Computed values

Mn2Co4GeSb (#166) by DFT-PBE (remark: doubtful: it includes the strain energy of another functional's geometry) => enthalpy of formation -0.06 eV/atom
Sn2GeSi5 (Cm) by DFT (LDA) (remark: doubtful: it includes the strain energy of another functional's geometry) => enthalpy of formation 0.12 eV/atom